DFT results

formula  space group  theory  bandgap calculated with the DD-RSH-CAM functional [eV]
ScClF₂  Cmcm  DD-RSH-CAM  8.07